First-principles data

Ir2TiScLa (I-4m2, no. 119)
functional: r2SCAN
formation energy: -0.85 eV per atom

Ta2Cr3B4 (P21/c)
functional: r2SCAN
formation energy: -0.61 eV per atom

MoMnIrSi (F-43m)
functional: r2SCAN
formation energy: -0.45 eV per atom

Bi3La6SbSe2 (C2/m, no. 12)
functional: r2SCAN+rVV10
formation energy: -1.66 eV per atom

SnAl2Zr5 (I4/mcm, no. 140)
functional: r2SCAN
formation energy: -0.47 eV per atom

Sn2MgPbCl8 (P2/m, no. 10)
functional: r2SCAN+rVV10
formation energy: -1.46 eV per atom

In8Pd4Y (I4/mmm, no. 139)
functional: r2SCAN
formation energy: -0.50 eV per atom

Pd5RhSc2 (Pbam, no. 55)
functional: r2SCAN
formation energy: -0.79 eV per atom